Simulation summary

AuCl (I41/amd) | r2SCAN+rVV10 shifted to the HSE06 gap | ordinary index n$_o$ at 589 nm (E ⊥ c): 2.48 | refractive index at 589 nm for light polarized along c: 2.72
K2NaAgSe2 (Ibam) | r2SCAN+rVV10 | absolute value of eQV_zz/h at the sodium nucleus: 0.713 MHz | highest Na NQR frequency: 0.374 MHz | V$_{zz}$(Ag): 0.83 ×10²¹ V/m² | η of the EFG at Ag: 0.30 | V$_{zz}$(Se): 10.7 ×10²¹ V/m² | η of the EFG at Se: 0.72
Ni$_5$CuAl$_4$ (P4/mmm) | r²SCAN | avg. Bader vol. (Ni): 16.3 Å³ | avg. Bader vol. (Cu): 11.2 Å³ | avg. Bader vol. (Al): 5.6 Å³
Ca2Rh4InGa3 (P-4m2) | r²SCAN | nearest-neighbour bond length d(Rh–Ga): 2.45 Å | nearest-neighbour bond length d(Rh–In): 2.58 Å | nearest-neighbour bond length d(Ca–Rh): 3.17 Å